Simulation summary

Q: What does r²SCAN give for a Zn atom (bonded to 4 O; to 5 O without the defect; 3.96 Å from the defect) at an O vacancy (charge 0; the missing O was bonded to 2 In and 2 Ga; nearest metals Ga at 1.7 Å, In at 1.8 Å, In at 2.4 Å, Ga at 2.5 Å and In at 3.3 Å) in amorphous InGaZnO4 of low density (5.53 g/cm³) (remark: not checked against measurements; a learned potential made the glass; with the core hole its sign may differ)?
A: The initial-state chemical shift of the Zn 1s binding energy from its mean in the defect-free film is -0.23 eV and the initial-state ΔBE(Zn 1s) vs. the same atom without the defect is 0.12 eV.